Simulation summary

substrate-free ZrO₂ film 6 cation layers thick, cut parallel to the (100) plane of the monoclinic P21/c crystal, bare slab subjected to a biaxial strain of -3% | HSE06 on r2SCAN+rVV10 geometries (remark: this method missed its lab check; the k-mesh can miss a band edge) | ionisation energy (from the bulk band edge, mean of both faces) 8.42 eV